We ran r2SCAN on Sb incorporated on the Te sublattice in Cs₂TeI₄ (I4/mmm) (1/4 substitution) and found that its substitutional energy is 0.00 eV.

When Na₃Ba₂CaSb₂Bi (Amm2) is calculated with LDA, the effective mass of electrons is 0.09 m_0.

When HgRh₂Pd₂La (Imm2) is calculated with MACE-MPA-0 (machine-learned potential), the arithmetic mean of the Voigt and Reuss shear moduli is 33.94 GPa, the modulus of elasticity (Hill average) is 92.44 GPa, the ω_max(Γ) of the simulation cell is 215.3 cm^-1, the mixing energy relative to LaPd₄Hg and LaRh₄Hg in the F-43m structure is 29.69 meV atom⁻¹, the VRH Poisson's ratio is 0.362 and the polycrystalline longitudinal elastic wave velocity vl is 3.755 km/s.

We ran HISS on Ba substituting for K in K2ScRuO6 (Fm-3m) (1 in 8) and found that its electronic DOS in a window of about ±0.4 eV centered on the Fermi energy is 0.382 states/eV per atom.

When Ni₅Co₄Fe₃ (P2/m) is calculated with TM, the electronic DOS in a window of about ±0.4 eV centered on the Fermi energy is 0.742 states/eV per atom, the spin polarization near the Fermi level is -52.50 % and the maximum local spin moment is 2.801 μ_B.

We ran MS0 on Ga incorporated on the Hg sublattice in ordered Cd₀.₇₅Hg₀.₂₅S (P-43m) (1/4 substitution) and found that its theoretical widest band gap in the vicinity of the Fermi level is 1.075 eV and its theoretical energy separation between the highest filled and lowest empty states is 0.000 eV.

We ran rev-vdW-DF2 on the (110) facet of Na₂KSb (Fm-3m) (thickness t = 10.9 Å) and found that its VBM depth below vacuum is 3.34 eV.

When ordered Na₀.₅Li₁.₅MnBr₂Cl₂ (Pm) is calculated with r2SCAN, the bulk modulus K is 23 GPa.

When a neutral Ge vacancy in La3In4Ge (I4/mcm) (32-atom cell) is calculated with PBEsol, the electronic DOS in a window of about ±0.4 eV centered on the Fermi energy is 0.663 states/eV per atom.

When the (110) facet of ordered Sn₀.₇₅Ge₀.₂₅Se (P2/c) (thickness t = 10.5 Å) is calculated with r2SCAN, the E_vac − E_CBM is 3.58 eV.

We ran HSE06 on the (101) facet of Co₄LaCaGe₄ (P4/mmm) (thickness t = 11.1 Å) and found that its vacuum work function is 4.33 eV.

We ran GAM on P substituting for Te (site 3 of 3) in a sheet of Sb4STe5 (1 in 10) and found that its maximum local spin moment is 0.158 μ_B.